Compound & Space group & Method & Single-axis rms displacement u$_{rms}$ (Li, 0 K) [Å] & Single-axis rms displacement u$_{rms}$ (Fe, 0 K) [Å] & Single-axis rms displacement u$_{rms}$ (H, 0 K) [Å] & Single-axis rms displacement u$_{rms}$ (P, 0 K) [Å] & Single-axis rms displacement u$_{rms}$ (O, 0 K) [Å] \\
\hline
LiFe(PO4)(OH) & P-1 & r2SCAN+U & 0.088 & 0.039 & 0.128 & 0.039 & 0.057 \\